Simulation summary

Compound, System, Method, Remark, Defect-induced Zr 3d XPS binding energy shift in the initial-state approximation for the one atom of the higher-valued of 2 types located 2.7 Å from the center of the defect [eV], "Zr 3d ΔBE due to the defect (initial state, single atom, r = 2.8 Å from the defect centre) [eV]", Mean initial-state O 1s core-electron binding energy shift (ΔCEBE) induced by the defect on 2 atoms lying 3.0 Å from its centre [eV], "Zr 3d ΔBE due to the defect (initial state, single atom, r = 3.3 Å from the defect centre) [eV]", "O 1s ΔBE due to the defect (initial state, single atom, r = 3.3 Å from the defect centre) [eV]", "Defect-induced O 1s core-level binding energy shift (initial-state approximation, single atom at 3.4 Å from the defect centre, lower-valued of 2 groups there) [eV]"
amorphous ZrO2/amorphous Al2O3 heterostructure, "interstitial H (charge +1; 4.1 Å into the amorphous ZrO2 from the interface; nearest its centre are H at 0.0 Å, O at 1.0 Å and O at 2.3 Å) in a stack", PBEsol on HSE06 geometries, atoms' shifts narrowly missed their lab check; one small model of the interface, 0.30, 0.12, 0.10, 0.00, 0.09, -0.07